DFT results

4H-SiC in #186, niobium on the carbon site, on the 2a site with 4 Si neighbours at a mean 1.89 Å, in the growth that favours it most, with chemical potentials relative to the elements of -1.08 eV for Nb and -0.33 eV for C
functional: r²SCAN with HSE06 band edges
remark: not converged with the cell's size; not checked against measurements
defect formation energy at the valence band maximum (q = -2): 16.64 eV

ordered Mg0.25Zn0.75Se in #215, iodine on the selenium site, an ordered alloy, in the growth that favours it most, with chemical potentials relative to the elements of -1.22 eV for I and -1.7 eV for Se
functional: r²SCAN with HSE06 band edges + a hydrogenic model with r²SCAN's band mass
remark: not converged with the cell's size; not checked against measurements
defect formation energy at the valence band maximum (q = 0): 1.55 eV

luzonite-type Ga0.75Al0.25As, boron on the gallium site, an ordered alloy, in the growth that favours it most, with chemical potentials relative to the elements of -0.24 eV for B and -0.9 eV for Ga
functional: r²SCAN with HSE06 band edges
remark: not checked against measurements
defect formation energy at the valence band maximum (q = 0): 1.09 eV
formation energy with the Fermi level at midgap: 1.09 eV

wurtzite BeO in #186, gold on the beryllium site, in the growth that favours it most, with chemical potentials relative to the elements of 0 eV for Au and -4.85 eV for Be
functional: r²SCAN with HSE06 band edges
remark: not converged with the cell's size; not checked against measurements
defect formation energy at the valence band maximum (q = +1): 3.55 eV
defect formation energy at the valence band maximum (q = 0): 6.25 eV
defect formation energy at the valence band maximum (q = -1): 9.86 eV
defect formation energy at the valence band maximum (q = -2): 17.83 eV
formation energy with the Fermi level at midgap: 5.08 eV

tetragonal BaTiO3 in #99, scandium on the titanium site, in the growth that favours it most, with chemical potentials relative to the elements of -8.01 eV for Sc and -8.53 eV for Ti
functional: r²SCAN with HSE06 band edges
remark: the perfect host is probably unstable at 0 K; not checked against measurements
defect formation energy at the valence band maximum (q = +1): 1.12 eV
defect formation energy at the valence band maximum (q = -1): 1.48 eV
formation energy with the Fermi level at midgap: -0.18 eV

ferroelectric LiNbO3 in R3c, Re on Li's site, with the pure elements as reservoirs
functional: hybrid DFT (HSE06)
remark: an unsure finite-size correction; a hybrid suits this metal reservoir poorly; not checked against measurements
defect formation energy at the valence band maximum (q = +6): -13.50 eV

GaAl3P4 in P-43m, W on Ga's site, an ordered alloy, in the growth that favours it most, with chemical potentials relative to the elements of 0 eV for W and -0.21 eV for Ga
functional: r²SCAN with HSE06 band edges
remark: the defect may not keep this charge in a larger cell; an unsure finite-size correction; not checked against measurements
defect formation energy at the valence band maximum (q = +3): 1.95 eV

ordered Mg0.125Zn0.875Se in #216, bismuth on the selenium site, an ordered alloy, on the 16e site with 4 Zn neighbours at a mean 2.47 Å, in the growth that favours it most, with chemical potentials relative to the elements of 0 eV for Bi and -1.7 eV for Se
functional: r²SCAN with HSE06 band edges
remark: not checked against measurements
defect formation energy at the valence band maximum (q = +2): 0.47 eV
defect formation energy at the valence band maximum (q = +1): 0.73 eV
defect formation energy at the valence band maximum (q = 0): 1.53 eV
defect formation energy at the valence band maximum (q = -1): 2.89 eV
formation energy with the Fermi level at midgap: 1.53 eV

Y3Al5O12 garnet, scandium on the yttrium site, in the growth that favours it most, with chemical potentials relative to the elements of -8.01 eV for Sc and -8.43 eV for Y
functional: r²SCAN with HSE06 band edges
remark: not checked against measurements
defect formation energy at the valence band maximum (q = +2): -0.56 eV
defect formation energy at the valence band maximum (q = 0): 0.30 eV
defect formation energy at the valence band maximum (q = -1): 6.25 eV
formation energy with the Fermi level at midgap: 0.30 eV

α-TeO2, phosphorus on the oxygen site, in the growth that favours it most, with chemical potentials relative to the elements of -4.32 eV for P and -1.58 eV for O
functional: r²SCAN with HSE06 band edges
remark: not checked against measurements
defect formation energy at the valence band maximum (q = +3): -1.19 eV
defect formation energy at the valence band maximum (q = +2): 1.05 eV
defect formation energy at the valence band maximum (q = +1): 2.84 eV
defect formation energy at the valence band maximum (q = 0): 6.21 eV
formation energy with the Fermi level at midgap: 4.92 eV

ordered Ga0.5Al0.5Sb in #115, calcium on the gallium site, an ordered alloy, in the growth that favours it most, with chemical potentials relative to the elements of -2.25 eV for Ca and -0.41 eV for Ga
functional: r²SCAN+rVV10 with HSE06 band edges
remark: not checked against measurements
defect formation energy at the valence band maximum (q = -1): 2.43 eV
formation energy with the Fermi level at midgap: 1.88 eV

c-BN, lithium on the boron site, in the growth that favours it most, with chemical potentials relative to the elements of -0.7 eV for Li and -1.6 eV for B
functional: r²SCAN with HSE06 band edges
remark: not checked against measurements
defect formation energy at the valence band maximum (q = +1): 5.12 eV
defect formation energy at the valence band maximum (q = 0): 5.85 eV
defect formation energy at the valence band maximum (q = -2): 9.30 eV
formation energy with the Fermi level at midgap: 3.51 eV

Si2CN4 in #41, palladium on the carbon site, with chemical potentials relative to the elements of 0 eV for Pd and 0 eV for C
functional: r²SCAN with HSE06 band edges
remark: the host itself is unstable; the chemical potentials are unsure; not converged with the cell's size; an unsure finite-size correction; not checked against measurements
defect formation energy at the valence band maximum (q = -3): 17.06 eV

ordered Ga0.875Al0.125As in #216, cadmium on the gallium site, an ordered alloy, on the 24g site with 4 As neighbours at a mean 2.46 Å, in the growth that favours it most, with chemical potentials relative to the elements of -0.23 eV for Cd and -0.8 eV for Ga
functional: r²SCAN with HSE06 band edges
remark: not checked against measurements
defect formation energy at the valence band maximum (q = -1): 1.05 eV
formation energy with the Fermi level at midgap: 0.31 eV

Dy2O3 in #206, nickel on the dysprosium site, on the 8a site with 6 O neighbours at a mean 2.28 Å, in the growth that favours it most, with chemical potentials relative to the elements of -1.39 eV for Ni and -7.83 eV for Dy
functional: r²SCAN with HSE06 band edges
remark: the guest's 4f shell is frozen; not checked against measurements
defect formation energy at the valence band maximum (q = +1): 0.59 eV
defect formation energy at the valence band maximum (q = 0): 2.22 eV
defect formation energy at the valence band maximum (q = -1): 4.09 eV
defect formation energy at the valence band maximum (q = -2): 8.81 eV
defect formation energy at the valence band maximum (q = -3): 13.91 eV
formation energy with the Fermi level at midgap: 1.36 eV

MgAl2O4 spinel in Fd-3m, Zn on Al's site, in the growth that favours it most, with chemical potentials relative to the elements of -2.35 eV for Zn and -6.77 eV for Al
functional: r²SCAN with HSE06 band edges
remark: not checked against measurements
defect formation energy at the valence band maximum (q = -1): 3.92 eV
formation energy with the Fermi level at midgap: 0.33 eV